First-principles data

compound, space group, case, functional, remark, E_f [eV/atom], experimental value
epsilon1-Cu₃Ge, -, -, vdW-DF, doubtful: it includes the strain energy of another functional's geometry, 0.13, -
PtNbS₃Se, P3m1, -, r2SCAN meta-GGA, doubtful: it includes the strain energy of another functional's geometry, -0.77, -
Sr2CaPBi, P4/mmm, -, TM, -, -0.93, -
AlIn₄Sb₄As, I-4m2, -, r2SCAN meta-GGA, -, -0.26, -
Li₂CdSiTe₄, I-42m, -, PET-OMat-S (machine-learned potential), -, -0.54, -
AgAlSe2, R3m, -, HSE06 hybrid DFT, doubtful: it includes the strain energy of another functional's geometry, -0.59, -
TaLi₂O₃, C2/m, C2/m-type ordering, RPA@r2SCAN, -, -2.56, -
Ca₂SiSe₄, P2₁/m, -, HSE06 hybrid DFT, -, -1.43, -
Hg₃Au₄, Immm, -, DFT (PBEsol), -, 0.04, -
C₈H₁₈N₂S₄, C2/m, -, optB88-vdW, doubtful: it includes the strain energy of another functional's geometry, -0.15, -
K₅H₄Br, R-3m, -, DFT-LDA, -, -0.64, -
AuHfGeSi, P4/nmm, -, DFT (PBEsol), -, -0.41, -
ZnMg₃CsPAs₂, Pmm2, -, PET-OMat-S (machine-learned potential), -, -0.59, -
TaO₂, I4₁/amd, -, RPA@r2SCAN, -, -2.69, -
CuLuSSe, C2/m, -, PET-OMAD-S (machine-learned potential), -, -1.19, -
Ga3Al3P4N2, P3m1, -, PBEsol+SOC, -, -0.44, -
2H-NbSe2, P63/mmc, -, rev-vdW-DF2, doubtful: a label or description may not fit the structure that was computed, -0.87, -
WTlCl6, F-43m, -, DFT (PBEsol), -, -0.95, -
WMoNb₂Se₁₀, P-4m2, -, mBEEF, doubtful: it includes the strain energy of another functional's geometry, -0.15, -
rocksalt ScN, -, -, vdW-DF, -, -2.22, formation enthalpy -75 kcal/mol (298 K)
TiIrCo4, F-43m, -, DFT (PBEsol), -, -0.24, -
Ac₂S₂Te, P-3m1, -, PET-OMat-S (machine-learned potential), -, -2.05, -
RuMoCa₂O₆, C2/m, -, DFT (PBEsol), -, -2.19, -
Co₂NbB₄, Immm, -, RPA@r2SCAN, -, -0.46, -
Sc4SSe5, C2/m, -, DFT-LDA, doubtful: it includes the strain energy of another functional's geometry, -1.71, -
Cu₂Sr₂SiGe₃, Amm2, -, HSE06 hybrid DFT, doubtful: it includes the strain energy of another functional's geometry, -0.39, -
GaPd₅Zr, P4/mmm, -, AM05, doubtful: it includes the strain energy of another functional's geometry, -0.73, -
Ga₅Co₄Rh, P4/mmm, -, SevenNet-l3i5 (machine-learned potential), -, -0.38, -
SnInMgAs, P4mm, -, RPA@r2SCAN, doubtful: it includes the strain energy of another functional's geometry, -0.09, -
PtSn₂Se₅S, Cm, -, DFT-LDA, doubtful: it includes the strain energy of another functional's geometry, -0.39, -
MoRh3Pt4, I4/mmm, -, WC, doubtful: it includes the strain energy of another functional's geometry, -0.15, -
LuAsO₄, P2₁/c, -, MACE-MPA-0 (machine-learned potential), -, -2.41, -